gaseous Me-amd, name: the neutral radical of the N,N'-dimethylacetamidinato ligand
functional: ωB97X-D3(BJ)
min. Hirshfeld spin on one N atom: 0.44
maximum Hirshfeld spin population on a single N atom: 0.49
Hirshfeld atomic spin population of the C with no bonded H neighbors: -0.07